- LuSbSe (P4/nmm): rev-vdW-DF2 volume 24.3 Å³/atom
- Bi₃O₂S₂Cl (P4/nmm, no. 129): r2SCAN+rVV10 volume 20.5 Å³/atom
- Pb₂CdTeO₆ (R-3, no. 148): r2SCAN meta-GGA volume 14.1 Å³/atom
- SrSiF6 (R-3m): r2SCAN meta-GGA volume 11.6 Å³/atom